First-principles data

Task: estimate the AM05 result for tetragonal Y<sub>6</sub>Al<sub>3</sub>O<sub>2</sub> (No. 139).
Answer: density of electronic states g(E) within roughly 0.4 eV on either side of the Fermi level 0.585 states/eV per atom

Task: estimate the revTPSS result for hexagonal Zr<sub>2</sub>CoSi<sub>3</sub> (No. 194).
Answer: density of electronic states g(E) within roughly 0.4 eV on either side of the Fermi level 0.510 states/eV per atom

Q: What does GGA-PBEsol give for trigonal WTa<sub>3</sub>Co<sub>7</sub>Cu (No. 156)?
A: The density of electronic states g(E) within roughly 0.4 eV on either side of the Fermi level is 1.377 states/eV per atom, the spin polarization near E<sub>F</sub> is -9.62 % and the max. atomic spin moment m<sub>s</sub> is 0.747 μB.

Q: What does r²SCAN give for W2Ir4CuNi (P4/nmm)?
A: The density of electronic states g(E) within roughly 0.4 eV on either side of the Fermi level is 0.631 states/eV per atom.

Task: estimate the r2SCAN+D3(BJ) result for orthorhombic lead dioxide (No. 62) (remark: doubtful: the average over energy may be far from the value at the Fermi level itself, and can even change the other way).
Answer: density of electronic states g(E) within roughly 0.4 eV on either side of the Fermi level 0.534 states/eV per atom

Task: estimate the rMS-RPBEl result for Fe2IrZn (Cmmm) (spins parallel).
Answer: density of electronic states g(E) within roughly 0.4 eV on either side of the Fermi level 0.693 states/eV per atom, spin polarization near E<sub>F</sub> -21.64 % and max. atomic spin moment m<sub>s</sub> 2.720 μB

Q: What does GGA-PBEsol give for rhombohedral Ni<sub>5</sub>CuSb<sub>2</sub> (No. 160) (R3m ordering, 75% unlike pairs)?
A: The density of electronic states g(E) within roughly 0.4 eV on either side of the Fermi level is 0.692 states/eV per atom and the energy measured from that of the R-3m ordering with an unlike-pair fraction of 100% is 60.39 meV/atom.

Q: What does BLYP give for monoclinic violet tungsten oxide (No. 10) (biaxial ε<sub>∥</sub> = +0.75%, (001) plane)?
A: The density of electronic states g(E) within roughly 0.4 eV on either side of the Fermi level is 0.188 states/eV per atom.

Q: What does r²SCAN give for monoclinic Y<sub>4</sub>Si<sub>5</sub>Ge<sub>3</sub> (No. 5)?
A: The density of electronic states g(E) within roughly 0.4 eV on either side of the Fermi level is 0.348 states/eV per atom.

Q: What does r²SCAN give for tetragonal Np<sub>2</sub>Te<sub>5</sub> (No. 137)?
A: The density of electronic states g(E) within roughly 0.4 eV on either side of the Fermi level is 0.878 states/eV per atom, the spin polarization near E<sub>F</sub> is 52.52 % and the max. atomic spin moment m<sub>s</sub> is 3.655 μB.

Q: What does r²SCAN give for tetragonal Y<sub>4</sub>RuNi<sub>3</sub> (No. 139) (biaxial ε<sub>∥</sub> = -0.75%, (001) plane)?
A: The density of electronic states g(E) within roughly 0.4 eV on either side of the Fermi level is 0.584 states/eV per atom, the E(ε) − E(0) is 1.124 meV/atom and the half-trace of the in-plane stress tensor (compression negative) is -1.237 GPa.

Task: estimate the r2SCAN+SOC result for Al5Cd (Pmma).
Answer: density of electronic states g(E) within roughly 0.4 eV on either side of the Fermi level 0.355 states/eV per atom

Task: estimate the rVV10 result for triclinic C<sub>4</sub>N<sub>5</sub>Se<sub>3</sub> (No. 2) (biaxial ε<sub>∥</sub> = -2%, (001) plane) (remark: doubtful: the average over energy may be far from the value at the Fermi level itself, and can even change the other way).
Answer: density of electronic states g(E) within roughly 0.4 eV on either side of the Fermi level 0.181 states/eV per atom

Q: What does HSE give for rhombohedral Ga<sub>7</sub>N<sub>2</sub>As<sub>3</sub>Sb<sub>2</sub> (No. 160) (at 0.5 gigapascals)?
A: The density of electronic states g(E) within roughly 0.4 eV on either side of the Fermi level is 0.091 states/eV per atom.

Task: estimate the SOGGA result for Ni5Cu7 (P3m1).
Answer: density of electronic states g(E) within roughly 0.4 eV on either side of the Fermi level 0.936 states/eV per atom, spin polarization near E<sub>F</sub> -1.44 % and max. atomic spin moment m<sub>s</sub> 0.473 μB

Task: estimate the TPSS result for orthorhombic NbCuNi (No. 28).
Answer: density of electronic states g(E) within roughly 0.4 eV on either side of the Fermi level 1.315 states/eV per atom

Q: What does r²SCAN give for orthorhombic VW<sub>3</sub>O<sub>8</sub> (No. 71) (-2.4% axial strain in the [001] direction)?
A: The density of electronic states g(E) within roughly 0.4 eV on either side of the Fermi level is 0.320 states/eV per atom, the spin polarization near E<sub>F</sub> is -19.43 %, the max. atomic spin moment m<sub>s</sub> is 1.804 μB, the E(ε) − E(0) is 11.12 meV/atom and the uniaxial stress (+ tensile, − compressive) is -13.32 GPa.

Q: What does GGA-PBEsol give for tetragonal KV<sub>2</sub>S<sub>2</sub>O (No. 123) (biaxial ε<sub>∥</sub> = +1.6%, (001) plane)?
A: The density of electronic states g(E) within roughly 0.4 eV on either side of the Fermi level is 0.372 states/eV per atom, the max. atomic spin moment m<sub>s</sub> is 1.383 μB, the E(ε) − E(0) is 7.367 meV/atom and the half-trace of the in-plane stress tensor (compression negative) is 4.171 GPa.

Task: estimate the optB88-vdW result for Pd5AuCu8 (Amm2).
Answer: density of electronic states g(E) within roughly 0.4 eV on either side of the Fermi level 0.410 states/eV per atom

Q: What does HSE give for Ti2Pd2SiGe (P21/m) (at 8 GPa) (remark: doubtful: the average over energy may be far from the value at the Fermi level itself, and can even change the other way)?
A: The density of electronic states g(E) within roughly 0.4 eV on either side of the Fermi level is 0.211 states/eV per atom.

Q: What does r2SCAN+rVV10 give for orthorhombic HfZr<sub>2</sub>Pt<sub>4</sub>Ge<sub>4</sub> (No. 71) (at 8 gigapascals) (remark: doubtful: the average over energy may be far from the value at the Fermi level itself, and can even change the other way)?
A: The density of electronic states g(E) within roughly 0.4 eV on either side of the Fermi level is 0.286 states/eV per atom.

Task: estimate the GGA-PBEsol result for ZrTiCo2 (Fm-3m).
Answer: density of electronic states g(E) within roughly 0.4 eV on either side of the Fermi level 1.174 states/eV per atom, spin polarization near E<sub>F</sub> 2.84 % and max. atomic spin moment m<sub>s</sub> 0.584 μB

Task: estimate the GAM result for LaIn2 (Cmmm) (remark: doubtful: it relaxed to a cell whose proportions differ from the given one's by over 8%).
Answer: density of electronic states g(E) within roughly 0.4 eV on either side of the Fermi level 0.873 states/eV per atom

Task: estimate the r²SCAN result for tetragonal Hf<sub>5</sub>SnSi<sub>2</sub> (No. 140).
Answer: density of electronic states g(E) within roughly 0.4 eV on either side of the Fermi level 0.844 states/eV per atom